Calculated properties

1. InGaZnSc in Pmmm, no. 47: GGA-PBEsol frequency of the lowest Γ-point optical mode (negative values denote imaginary frequencies) 89.67 cm^-1
2. GaInZn$_{2}$Ag$_{4}$ in Cmmm, no. 65: PET-OMat-S (machine-learned potential) frequency of the lowest Γ-point optical mode (negative values denote imaginary frequencies) 22.05 cm^-1
3. Al$_{3}$GaPAs$_{3}$ in Cm, no. 8, lattice parameters set to GaAl$_{3}$PSb$_{3}$ values: PET-OMat-S (machine-learned potential) frequency of the lowest Γ-point optical mode (negative values denote imaginary frequencies) 76.66 cm^-1
4. Ti$_{4}$C$_{2}$SnP in P$\bar{6}$m2, no. 187: GGA-PBEsol frequency of the lowest Γ-point optical mode (negative values denote imaginary frequencies) 86.80 cm^-1, phonon-induced electrical resistivity parallel to the basal plane at room temperature 13.19 μΩ-cm, phonon resistivity ρ$_{ph}$ parallel to c at room temperature 41.70 μΩ-cm, electron-phonon interaction constant lambda 0.160, electronic mean free path ℓ at room temperature 14.13 nm
5. GaAl4N5 in I4/m, +0.5% uniaxial strain along [001]: GGA-PBEsol frequency of the lowest Γ-point optical mode (negative values denote imaginary frequencies) 238.7 cm^-1, average κ$_{L}$ at room temperature 27.14 W/(m K), κ$_{lat}$ ⊥ c at room temperature 27.66 W/(m K), lattice contribution to the c-axis thermal conductivity at room temperature 26.11 W/(m K), isotopically pure lattice thermal conductivity κ$_{pure}$ at room temperature, averaged over x, y and z 27.30 W/(m K)
6. GaNaAs in C2/m, no. 12, +1.12% shear, axes [001] and [010]: r2SCAN meta-GGA frequency of the lowest Γ-point optical mode (negative values denote imaginary frequencies) 84.68 cm^-1
7. NbTiPb$_{2}$O$_{6}$ in P4/mmm, no. 123, +2% (001) biaxial strain: r2SCAN meta-GGA frequency of the lowest Γ-point optical mode (negative values denote imaginary frequencies) -61.30 cm^-1
8. RuMnP$_{4}$ in P2/m, no. 10, lattice parameters set to MnRuAs$_{4}$ values: r2SCAN meta-GGA (remark: doubtful) frequency of the lowest Γ-point optical mode (negative values denote imaginary frequencies) 144.8 cm^-1
9. Al$_{2}$GaBP$_{4}$ in R3m, no. 160, +2.4% biaxial (0001) strain at constant perpendicular cell length: r2SCAN meta-GGA frequency of the lowest Γ-point optical mode (negative values denote imaginary frequencies) 81.81 cm^-1
10. ordered Mg$_{0.5}$Hg$_{0.5}$Te in P$\bar{4}$m2, no. 115: r2SCAN meta-GGA frequency of the lowest Γ-point optical mode (negative values denote imaginary frequencies) 31.06 cm^-1
11. La2H2ClI3 in P3m1: rVV10 frequency of the lowest Γ-point optical mode (negative values denote imaginary frequencies) 19.41 cm^-1
12. Ag2Se in P-3m1: SevenNet-0 (machine-learned potential) frequency of the lowest Γ-point optical mode (negative values denote imaginary frequencies) 45.05 cm^-1
13. SnZrHfSe$_{6}$ in P312, no. 149, -1.5% (0001) biaxial strain: rVV10 frequency of the lowest Γ-point optical mode (negative values denote imaginary frequencies) 32.48 cm^-1
14. Sn$_{3}$Co$_{2}$Mn in Cmmm, no. 65, +2% (100) biaxial strain: r2SCAN meta-GGA (remark: doubtful: the cells may be in different spin or electronic states, so their differences needn't come from the stated change) frequency of the lowest Γ-point optical mode (negative values denote imaginary frequencies) 87.49 cm^-1
15. ordered GeS$_{0.5}$Te$_{0.5}$ in Cm, no. 8, +1.5% biaxial (100) strain at constant perpendicular cell length: SevenNet-l3i5 (machine-learned potential) (remark: doubtful: it relaxed to a cell whose proportions differ from the given one's by over 8%) frequency of the lowest Γ-point optical mode (negative values denote imaginary frequencies) 48.07 cm^-1
16. V$_{2}$YLaO$_{8}$ in I$\bar{4}$, no. 82, -3% biaxial (100) strain at constant perpendicular cell length: GGA-PBEsol frequency of the lowest Γ-point optical mode (negative values denote imaginary frequencies) 104.0 cm^-1, average ε$_{∞}$ 5.218, static refractive index n(0) averaged over directions 2.284